Calculated properties

crystal; case; functional; remark; ¹⁷O quadrupolar coupling constant C_Q [MHz]
amorphous form of InGaZnO4; "O atom (bonded to 2 In, 1 Ga and 1 Zn; 2.82 Å from the defect) at interstitial H (charge -1; as a hydroxyl; nearest metals Zn at 2.2 Å, Zn at 2.3 Å, Ga at 2.4 Å, In at 2.7 Å and In at 3.0 Å)"; HSE06 on r²SCAN geometries; "such values missed their lab check; a learned potential made the glass; it may ionize in a larger cell; metals trap two of the electrons, and in HSE06 such forms are almost never as stable as charge +1; includes a lasting rearrangement of the glass"; 3.82